First-principles data

[DFT (r2SCAN)] (2 1 0) cubic RbTeO3 surface in Fm-3m, no. 225 (remark: perhaps lowered by a distortion): γ_surf = 0.30 J/m^2
[DFT (PBEsol)] (1 1 0) tetragonal TiNbRu2 surface in P4/mmm, no. 123: γ_surf = 2.51 J/m^2
[DFT (r2SCAN)] BaSbTe3 in P212121, (101) surface: γ_surf = 0.34 J/m^2
[DFT (r2SCAN)] (1 0 3) tetragonal PtAu4 surface in I4/mmm, no. 139: γ_surf = 1.11 J/m^2
[DFT (r2SCAN)] (10-10) hexagonal lithium chloride surface in P63mc, no. 186: γ_surf = 0.25 J/m^2
[DFT (r2SCAN)] (1 1 1) orthorhombic Ag2HgSiO4 surface in Fmm2, no. 42: γ_surf = 0.58 J/m^2
[DFT (r2SCAN)] (1 1 0) cubic Li4SiSb3 surface in Im-3m, no. 229: γ_surf = 0.05 J/m^2
[DFT (r2SCAN)] (0 0 1) tetragonal Sc4GaGe3O4 surface in P-4m2, no. 115: γ_surf = 1.07 J/m^2